1. interface between amorphous MgO₀.₇₃N₀.₁₈ and 4H-SiC: dielectric-dependent PBE0 (remark: a learned potential made the glass) theoretical insulator gap 3.819 eV
2. Yb3Si5 on H-terminated diamond(111): r2SCAN with HSE06 band edges (remark: this method failed its lab check) electron barrier 3.98 eV, hole barrier 1.32 eV
3. InGaZnO₄(112̄0) covered by WSi₂(001): r2SCAN+rVV10 shortest distance across 1.69 Å, interface dipole 0.76 eV
4. Zn₂V₂O₇(110) covered by CuTe(001): r2SCAN+rVV10 (remark: this method failed a lab check: work of separation) work of separation 0.27 J/m²
5. Bi₂In₄S₉(101)/RbDyS₂(0001) heterojunction: r2SCAN+rVV10 with HSE06 band edges (remark: 4f levels left out) valence offset (film less substrate) -0.94 eV, conduction offset (film less substrate) -1.78 eV
6. In(101) on HfSiO4(100) (zircon structure): r2SCAN+rVV10 (remark: this method failed a lab check: a work of adhesion's change between two substrates) work of separation 0.56 J/m², work of adhesion (at most twice the metal's surface energy) 0.56 J/m², contact angle 85 degrees
7. Ni(111) on NaCl(001) (rock salt structure): r2SCAN+rVV10 (remark: this method failed a lab check: a work of adhesion's change between two substrates) work of separation 0.47 J/m², work of adhesion (at most twice the metal's surface energy) 0.47 J/m², contact angle 144 degrees
8. Pb(111)–LaPO₄(001) interface: r2SCAN+rVV10 (remark: this method failed a lab check: a work of adhesion's change between two substrates) work of separation 0.39 J/m², work of adhesion (at most twice the metal's surface energy) 0.39 J/m², contact angle 99 degrees
9. V₃Sn/CdSe(0001̄) metal-semiconductor junction: r2SCAN with HSE06 band edges (remark: this method failed its lab check) electron barrier 0.37 eV, hole barrier 1.05 eV
10. Sr₂NI(101̄1) covered by LaMg(100): r2SCAN+rVV10 shortest distance across 2.36 Å, interface dipole 0.53 eV
11. NdOCl(001) covered by YPt₃(100): r2SCAN+rVV10 shortest distance across 2.70 Å, interface dipole -0.10 eV
12. bilayer Pb5S2I6: r2SCAN+rVV10 (remark: this method failed a lab check: normal stiffness) normal stiffness 55.2 GPa/nm